First-principles data

At the LC-ωPBE-D3(BJ)/SMD//B3LYP-D4 level, the aqueous oxidation of the Si-H bond of Si(OH)-H on an edge of a ten-atom cage cut from silicon and capped with H, as on a (100) face (a cluster model of silicon) by H2O2 with F⁻ (3 further explicit waters, etchant at 1 mol/L, its parts already together, multistep oxidation) (remark: this method missed its lab check) shows a complexation free energy at 25 °C (reactant complex minus separated reactants) of 10.9 kJ/mol, a first transition-state free energy with respect to infinitely separated reactants (silicon–oxygen bond formation and hydrogen transfer, 25 °C) of 59.0 kJ/mol, a ΔG of the adduct intermediate with respect to the separate reactants at 25 °C of 51.3 kJ/mol, a TS2 free energy relative to the sum of the isolated reactants (H-O forms as Si-H and O-O break with H transfer, T = 25 °C) of 114.3 kJ/mol and a Gibbs free energy change from the separated reactants to the product complex at 25 °C of -436.6 kJ/mol. At the LC-ωPBE-D3(BJ)/SMD//B3LYP-D4 level, the SiH₂(GeH₃)-H + H₂SO₅ reaction (aqueous Si-H oxidation, cluster model of SiGe) (3 further explicit waters, etchant at 1 mol/L, its parts already together, one-step oxidation) (remark: this method missed its lab check) shows a complexation free energy at 25 °C (reactant complex minus separated reactants) of 28.9 kJ/mol, a G(TS) − G(separated reactants) at 25 °C for the step that forms Si–O and H–O, breaks Si–H and O–O and transfers 2 H of 160.2 kJ/mol and a Gibbs free energy change from the separated reactants to the product complex at 25 °C of -407.6 kJ/mol. At the r2SCAN-D4/SMD//B3LYP-D4 level, the aqueous cleavage of the Ge-H bond of GeH(SiH3)2-H (a cluster model of SiGe) by water (helped by H3PO4) (3 further explicit waters, etchant at 1 mol/L, direct path with no adduct) (remark: this method missed its lab check) shows a complexation free energy at 25 °C (reactant complex minus separated reactants) of 32.7 kJ/mol, a transition-state Gibbs energy with respect to the separated reactants at 25 °C (Ge-O bond forming, Ge-H bond breaking, hydrogen transfer) of 139.3 kJ/mol and a Gibbs free energy change from the separated reactants to the product complex at 25 °C of 31.6 kJ/mol. At the DLPNO-CCSD(T)/CBS//B3LYP-D4 plus ωB97M-V/SMD solvation level, Si-H bond oxidation by HO₂⁻ in water (Si cluster model SiH(SiH₃)₂-H) (4 further explicit waters, etchant at 1 mol/L, multistep oxidation) (remark: this method missed its lab check) shows a complexation free energy at 25 °C (reactant complex minus separated reactants) of 18.6 kJ/mol, a Gibbs free energy of the first transition state (Si-O bond formation) relative to the separated reactants at 25 °C of 39.4 kJ/mol, a ΔG of the adduct intermediate with respect to the separate reactants at 25 °C of 29.1 kJ/mol, a ΔG(TS2) vs. separated reactants (H–O forming, Si–H and O–O breaking, 25 °C) of 71.1 kJ/mol and a Gibbs free energy change from the separated reactants to the product complex at 25 °C of -420.6 kJ/mol.